Calculated properties

Task: estimate the rev-vdW-DF2 result for the band of the torsion of OH bonded to Si (mixed with the motion of the slab's own bonds; 6 modes per cell) on OH/Si(111) at 1 ML coverage (one OH atop each surface Si) (supercell cross-section 1.2 nm²) (remark: not checked against measurements; an idealized termination).
Answer: IR band intensity per simulation cell (electric field along the surface normal) 0.0 km/mol

Task: estimate the DFT (PBEsol) result for the band of the Si-O stretch of OH bonded to Si (mixed with the bend of OH bonded to Si; motion of the slab's own bonds; 4 modes per cell) at the reacting site before the step O-H* + InMe3 → O-InMe2* + CH4 on SiO2(101) (α-cristobalite, 4.9 single silanols/nm²) (supercell cross-section 1.6 nm²) (remark: not checked against measurements).
Answer: IR band intensity per simulation cell (electric field along the surface normal) 300 km/mol